Calculated properties

DFT-r2SCAN gives Sr2IrPtGa4 in No. 38 ((001) biaxial strain, ε = -1.5%) a density of states within about 0.2 eV of the Fermi level of 0.432 states/eV per atom, an energy relative to the unstrained cell of 5.446 meV/atom and a mean in-plane stress, positive in tension of -2.502 GPa. DFT-r2SCAN gives CV2 in No. 164 a density of states within about 0.2 eV of the Fermi level of 0.418 states/eV per atom and a mean Fermi velocity of 2.375 10⁵ m/s. DFT-PBEsol gives Rh2Ni3 in Immm (-0.75% biaxial strain in the (001) plane) a density of states within about 0.2 eV of the Fermi level of 1.910 states/eV per atom, a spin polarisation near the Fermi level of -1.22 %, an energy relative to the unstrained cell of 1.821 meV/atom and a mean in-plane stress, positive in tension of -3.069 GPa. DFT-r2SCAN predicts that MoWCo4Ni2 in No. 65 ((010) biaxial strain, ε = -1.2%) has a density of states within about 0.2 eV of the Fermi level of 1.064 states/eV per atom, an energy relative to the unstrained cell of 3.939 meV/atom and a mean in-plane stress, positive in tension of -4.856 GPa. DFT-r2SCAN gives B2 VRu a density of states within about 0.2 eV of the Fermi level of 1.535 states/eV per atom, a mean Fermi velocity of 3.146 10⁵ m/s, a shear modulus (Hill average) of 86.88 GPa, a Young's modulus (Hill average) of 235.6 GPa, an elastic constant C11 of 361.3 GPa and an elastic constant C12 of 228.2 GPa. DFT-r2SCAN predicts that RaVSeO6 in No. 149 (P = 6 GPa) has a density of states within about 0.2 eV of the Fermi level of 0.225 states/eV per atom. DFT-r2SCAN gives Mo4Cu3 in No. 69 (+1.2% axial strain in the [001] direction) a density of states within about 0.2 eV of the Fermi level of 0.623 states/eV per atom, an energy relative to the unstrained cell of 0.907 meV/atom and a uniaxial stress, positive in tension of 1.690 GPa. DFT-HSE06 gives Ag4Ni4Bi in I4/mmm a density of states within about 0.2 eV of the Fermi level of 0.262 states/eV per atom, a spin polarisation near the Fermi level of -13.19 % and a largest spin moment on one atom of 1.036 μB.